First-principles data

1. tetragonal PbCd₃S₃Se (space group P4/mmm): PET-OMat-S (machine-learned potential) lowest optical-branch frequency at the BZ center (negative for an imaginary mode) -33.35 cm⁻¹
2. Fe5Pt4Co (space group Pmmm): MACE-MPA-0 (machine-learned potential) lowest optical-branch frequency at the BZ center (negative for an imaginary mode) 42.18 cm⁻¹
3. monoclinic Ge₃Si₃N₈ (space group C2): PET-MAD-S 1.6+D3(BJ) (machine-learned potential) lowest optical-branch frequency at the BZ center (negative for an imaginary mode) 182.9 cm⁻¹
4. cubic IrTa₇ (space group Im-3m): DFT (PBEsol) lowest optical-branch frequency at the BZ center (negative for an imaginary mode) 83.27 cm⁻¹
5. rhombohedral Al₃RhW₂ (space group R-3m): SevenNet-0 (machine-learned potential) lowest optical-branch frequency at the BZ center (negative for an imaginary mode) 82.63 cm⁻¹
6. Ca2ZnGe (space group Fm-3m): DFT (r2SCAN) lowest optical-branch frequency at the BZ center (negative for an imaginary mode) 94.43 cm⁻¹
7. 1T-PtSe₂, +2.25% biaxial strain in the (0001) plane: DFT (LDA) lowest optical-branch frequency at the BZ center (negative for an imaginary mode) 159.2 cm⁻¹
8. rhombohedral Bi₂NiCu₂Ag₃ (space group R3m): SevenNet-l3i5 (machine-learned potential) lowest optical-branch frequency at the BZ center (negative for an imaginary mode) -29.41 cm⁻¹